At the optB86b-vdW on r²SCAN geometries level, Ti migration by the vacancy mechanism in Mo2N (I41/amd) (on Mo's site, paired with a vacancy of Mo) (remark: the same calculation in r2SCAN missed its lab check; the host's order may not be its lowest; the perfect host can distort, which makes this less sure; may not be converged with the cell's size; a lower path may be missing) shows a diffusion activation energy at constant vacancy concentration of 2.84 eV.